First-principles data

Compound; Symmetry; Case; Method; Remark; Result
Sn3S2Se4; P-3m1, trigonal; substitutional Cl on the S site (Cl_S), 1 out of 8; PBEsol+D3(BJ); -; calculated energy of the lowest unoccupied state relative to the highest occupied state 0.000 eV
NbRh(101) surface; P4/mmm, tetragonal; thickness t = 4.6 Å; HSE12s+SOC; doubtful: it includes the strain energy of another functional's geometry; surface formation energy 2.33 J m-2
YSb7; Cm, monoclinic; middle dopant–dopant configuration; r²SCAN; -; pair interaction energy (negative = attractive) -0.474 eV
Nb2CrRu(110) surface; P4/mmm, tetragonal; thickness t = 4.4 Å; r²SCAN; -; "mean NN distance 2.595 Å; z_max − z_min of the slab's atomic positions 2.335 Å; shortest nearest-neighbor distance 2.595 Å"
low-temperature orthorhombic sodium cyanide(001) surface; Pmmn, orthorhombic; thickness t = 19.4 Å; LDA; -; calculated Eg 4.11 eV
Li2CuSn2; -; film with its surfaces parallel to the (001) planes, roughly 10 Å in thickness, outermost Li sites occupied by Ag; r²SCAN; -; work function φ 4.53 eV
HfNb2WN4(11-20) surface; P-6m2, hexagonal; thickness t = 5.9 Å; HSE06; -; work function φ 3.94 eV
K2CuP; Cmcm; neutral Cu vacancy, 32-atom cell; EV93; -; "total spin moment per cell 1.001 μ_B; max. atomic spin moment ms 0.140 μ_B"
Ni6InSn; P-6m2, hexagonal; substitutional Au on the Ni site (Au_Ni) (site 2 of 2), 1 out of 18; r2SCAN-L; doubtful: it includes the strain energy of another functional's geometry; substitutional energy 0.45 eV
HfZr5N3; Cmmm, orthorhombic; neutral missing Zr atom (V_Zr) (site 3 of 4), 36 atoms per supercell; HSE06; -; DOS within ~0.4 eV of EF 0.422 states/eV per atom
L12 titanium trialuminide; Pm-3m, cubic; -; LDA; -; DOS within ~0.4 eV of EF 0.553 states/eV per atom
MgSc2Au2; P4/mbm, tetragonal; -; PBEsol; -; compression modulus 95 GPa
CaYAuAg; F-43m; neutral Ag-on-Au antisite, 32-atom cell; r²SCAN; -; "average outward displacement of the defect's nearest neighbors 0.035 Å; largest host-atom relaxation distance 0.048 Å"
La2Ag3Cu2; C2/m, monoclinic; substitutional Au on the Ag site (Au_Ag) (11-fold site), 1 out of 12; PBEsol; -; DOS within ~0.4 eV of EF 0.601 states/eV per atom
strontium aluminum niobate (Sr2AlNbO6); I4/m, tetragonal; substitutional As on the O site (As_O) (site 1 of 2), 1 out of 24; r²SCAN; doubtful; substitutional energy 9.48 eV
PdPtGe(10-10) surface; P63mc, hexagonal; thickness t = 14.2 Å; r2SCAN+SOC; -; work function φ 4.77 eV